Crystal; Space group; Method; Result; experimental value
Bi₂Si₃O₉; P6₃/m; r2SCANh; "calculated least direct gap 5.15 eV; calculated band gap with spin-orbit coupling 4.84 eV; density 5.59 g/cm³; energy above competing phases 2 meV/atom"; -
Al₃AgAs₂Te₂; P4̄m2; HSE06 hybrid DFT; "calculated least direct gap 1.67 eV; density 4.63 g/cm³; energy above competing phases 33 meV/atom"; -
GeAsSe; Pnna; HSE06 hybrid DFT; "calculated least direct gap 2.38 eV; calculated band gap with spin-orbit coupling 2.25 eV"; -
Si2Se; Pmmn; HSE06+D3; "calculated least direct gap 0.15 eV; density 3.61 g/cm³; energy above competing phases 148 meV/atom"; -
Sc₂ZnO₄ spinel; -; r2SCANh; "calculated least direct gap 4.62 eV; density 4.40 g/cm³; energy above competing phases 40 meV/atom"; -
scheelite-type WBaO₄; I4₁/a; B3LYP; "calculated least direct gap 6.65 eV; calculated band gap with spin-orbit coupling 6.59 eV; density 6.08 g/cm³; energy above competing phases -156 meV/atom"; density = 6.4 g/cm³ (tetragonal)
Ga₄CdP₄S; R3m; HSE06 hybrid DFT; "calculated least direct gap 2.31 eV; density 4.27 g/cm³; energy above competing phases 22 meV/atom"; -
pyrochlore Ti₂La₂O₇; Fd3̄m; HSE06 hybrid DFT; "calculated least direct gap 4.47 eV; calculated band gap with spin-orbit coupling 4.45 eV; density 5.75 g/cm³; energy above competing phases 60 meV/atom"; "Ti2La2O7 (monoclinic layered perovskite, P21): density = 5.78 g/cm³ (theoretical density from unit cell); Ti2La2O7 (monoclinic perovskite, P21): band gap = 3.8 eV"
Al2SiSe; I-42d; HSE06 hybrid DFT; calculated least direct gap 1.96 eV; -
Cu₂LiPS₄; I4̄2m; HSE06 hybrid DFT; "calculated least direct gap 2.97 eV; density 3.35 g/cm³; energy above competing phases -4 meV/atom"; -
CaZnS2; Pmn21; HSE06 hybrid DFT; calculated least direct gap 2.92 eV; -
GaZnAgTe₃; Cm; HSE06 hybrid DFT; calculated least direct gap 0.98 eV; -
Cd₂GeSiP₄; I4̄; HSE06 hybrid DFT; "calculated least direct gap 2.09 eV; calculated band gap with spin-orbit coupling 2.09 eV; density 4.27 g/cm³; energy above competing phases 0 meV/atom"; -
Ru₂Y₅O₁₂; C2/m; HSE06 hybrid DFT; calculated least direct gap 2.25 eV; -
Sb₂O₉S₂; P4₁2₁2; HSE06 hybrid DFT; "calculated least direct gap 5.77 eV; density 3.62 g/cm³; energy above competing phases -17 meV/atom"; -
rutile FeF2; P42/mnm; r2SCAN+U; calculated least direct gap 3.10 eV; -